{"formula": "(001)-oriented polar orthorhombic HfO₂ (space group Pca2_1) between short-circuited oxygen-terminated IrO₂(100) electrodes", "case": "8 cation planes thick, rutile IrO2 strained to fit the film, abrupt single-domain model, polarization counted from cubic fluorite, polarized from bottom to top, with one O moved from the film's outermost layer into the electrode at the top interface, one per 79 Å², neutral cell, planes counted from the interface that the polarization points away from", "xc": "r2SCAN+rVV10", "remark": "not checked against measurements; the electrode is strained by up to 5.1%; the film became distorted at an interface", "out-of-plane polar cation–anion displacement δz in cation plane 2 [Å]": 0.12, "out-of-plane polar cation–anion displacement δz in cation plane 3 [Å]": 0.20, "out-of-plane polar cation–anion displacement δz in cation plane 4 [Å]": 0.20, "out-of-plane polar cation–anion displacement δz in cation plane 5 [Å]": 0.20, "out-of-plane polar cation–anion displacement δz in cation plane 6 [Å]": 0.20, "out-of-plane polar cation–anion displacement δz in cation plane 7 [Å]": 0.18}
{"formula": "a shorted capacitor of polar (Pca21) ZrO2 (001) between Ti-ended TiN(111) electrodes", "case": "8 cation planes thick, rock-salt TiN strained to fit the film, abrupt single-domain model, polarization counted from cubic fluorite, with 1 O removed for each outermost cation at its top interface, polarized toward the top interface, planes counted from the interface that the polarization points away from", "xc": "r2SCAN+rVV10", "remark": "not checked against measurements; the film became distorted at an interface", "out-of-plane polar cation–anion displacement δz in cation plane 2 [Å]": 0.22, "out-of-plane polar cation–anion displacement δz in cation plane 3 [Å]": 0.24, "out-of-plane polar cation–anion displacement δz in cation plane 4 [Å]": 0.24, "out-of-plane polar cation–anion displacement δz in cation plane 5 [Å]": 0.24, "out-of-plane polar cation–anion displacement δz in cation plane 6 [Å]": 0.24, "out-of-plane polar cation–anion displacement δz in cation plane 7 [Å]": 0.20}